Calculated properties

When the entrance-channel complex of the gas-phase HfCl4 + C6H5OH → Hf(OC6H5)Cl3 + HCl reaction (singlet; second reactant: a molecular model of a phenolic hydroxyl; surface modeled: an oxidised carbon mask, or a resist) is calculated with ωB97M-V//ωB97X-D3(BJ) (remark: not checked against measurements), the relative enthalpy at 298 K (vs. separated reactants) is -63.7 kJ mol⁻¹.
We ran r2SCAN-D4//ωB97X-D3(BJ) on the post-reaction complex of the gas-phase protolysis Hf(CH3O)4 + HCl → Hf(CH3O)3Cl + CH3OH (S = 0) (remark: not checked against measurements) and found that its relative enthalpy at 298 K (vs. separated reactants) is -97.7 kJ mol⁻¹.